GGA-PBEsol predicts that SrBi2O6 [P-31m] (at 9 GPa) has a static dielectric constant of 12.
GGA-PBEsol gives Sr2CdB2O6 [C2/m] a static dielectric constant of 13.
GGA-PBEsol predicts that magnesium oxide [R3m] has a static dielectric constant of 6. Experimentally, MgO (phase not stated) has a static permittivity of 9.65 (298 K, at 100 Hz).
GGA-PBEsol gives YAgS2 [C2/m] a static dielectric constant of 14.
r²SCAN gives Na2BaSnO4 [I-42m] a static dielectric constant of 12.
r2SCAN+D3(BJ) predicts that CrVO4-type GaPO4 [Cmcm] has a static dielectric constant of 10. Experimentally, GaPO4 (α, P3121) has a static permittivity of 6.1 (single crystal, along a, 298 K).
GGA-PBEsol predicts that Li2TaNbO6 [P1] has a static dielectric constant of 15.
GGA-PBEsol gives LaThN2I [P2_1/m] a static dielectric constant of 17.